Simulation summary

1. C19H16ClNO (P-1, no. 2): r2SCAN+rVV10 theoretical electronic band gap 2.07 eV